Calculated properties

Task: estimate the DFT-r2SCAN result for BaZn2AlGe (space group Imm2).
Answer: formation energy per atom -0.38 eV per atom

Q: What does PET-OMat-S (machine-learned potential) give for χ-WCo3 (under uniaxial strain of -3% in the [0001] direction, other dimensions fixed)?
A: The total energy per atom referenced to zero strain is 17.07 meV atom⁻¹ and the σ_uniaxial (tensile > 0) is -16.52 GPa.

Q: What does MACE-MPA-0 (machine-learned potential) give for antiperovskite Mn3PtN (space group Pm-3m) (remark: not the ground state)?
A: The wavenumber of the lowest-lying optical phonon at the Brillouin zone centre (negative if imaginary) is 128.3 cm-1.

Q: What does PBE0 give for Cs2Ba2BiSb (space group P-4m2)?
A: The theoretical smallest direct gap is 1.788 eV, the arithmetic mean of the Voigt and Reuss shear moduli is 5.99 GPa, the aggregate Young's modulus Y (VRH) is 16.07 GPa, the elastic stiffness coefficient c11 is 24.27 GPa, the elastic stiffness coefficient c12 is 15.71 GPa and the elastic stiffness coefficient c13 is 10.40 GPa.

Q: What does MS1 give for ScTiAl4 (space group F-43m)?
A: The formation energy per atom is -0.40 eV per atom.

Task: estimate the DFT-PBEsol result for GaNbO4 (gallium niobate) (space group I-4) (remark: doubtful).
Answer: bulk modulus B 57 GPa

Q: What does PET-OMAD-S (machine-learned potential) give for Pb2Hg2S3Se (space group R-3m) (remark: without LO-TO splitting)?
A: The maximum zone-center phonon frequency (no LO-TO splitting) is 217 cm-1.

Task: estimate the LDA (VWN) result for NaGaSe2 (space group P-3m1).
Answer: electron effective mass m* 0.37 m₀